1. V6ZnSb [Pm-3]: r2SCAN+SOC formation energy from the elements -0.08 eV per atom
2. monoclinic SnHf$_{2}$SiO$_{8}$ [C2/m, no. 12]: r2SCAN (remark: doubtful: two programs disagree under PBEsol) orientation-averaged phonon thermal conductivity at 300 K 12.17 W/mK, mean phonon thermal conductivity κ$_{ph}$ at 300 K, excluding phonon-isotope scattering 12.28 W/mK
3. monoclinic ScPO$_{4}$ [P2$_{1}$/c, no. 14]: r2SCAN average distance from the P site to its 6 nearest neighbors 1.735 Å
4. Ca2PtSe [R-3m]: PBEsol lowest zone-center optical phonon frequency (negative if imaginary) 89.41 1/cm